Calculated properties

Q: What does SevenNet-l3i5 (machine-learned potential) give for monoclinic LiNaNbO6Ta (space group C2) (remark: doubtful: the cell and its end members may not have kept one structure)?
A: The energy of mixing ΔE_mix (reference states: Li2TaNbO6 and Na2TaNbO6, both in space group C2) is -2.733 meV per atom.